Calculated properties

At the MACE-MPA-0 (machine-learned potential) level, SrLi$_4$CS (#187) shows an average volume per atom of 18 Å³ per atom.

At the DFT (r2SCAN) level, AlFeRu$_2$ (#225) (remark: not the ground state) shows a net magnetic moment μ of 0.8 μB/atom.

At the hybrid DFT (HSE06) level, Ag$_5$F$_4$Br (#87) (remark: doubtful: it includes the strain energy of another functional's geometry) shows an E$_f$ of -1.0 eV per atom.

According to hybrid DFT (HSE06), AlCr$_4$CuSe$_8$ (#216) (-1% uniaxial strain along [110]) has a calculated band gap E$_g$ of 0.9 eV.

According to HSEsol, ordered Rb$_{0.5}$Na$_{0.5}$Mg$_{0.5}$Cd$_{0.5}$Bi (#25) (remark: doubtful: the gap is so narrow that the bands may be crossed or inverted) has a calculated band gap E$_g$ of 0.1 eV.

At the EAM (force field) level, Ni$_4$Pt$_4$Ta (#139) shows a lowest q = 0 optical phonon frequency ν$_{opt}$ (minus sign if imaginary) of 67.57 cm^-1.

At the PET-OMat-S (machine-learned potential) level, InCo$_3$AuNi (#187) shows a lowest q = 0 optical phonon frequency ν$_{opt}$ (minus sign if imaginary) of -46.74 cm^-1.

At the vdW-DF-cx level, Ru$_2$B$_3$ (#194) shows a calculated band gap E$_g$ of 0.0 eV.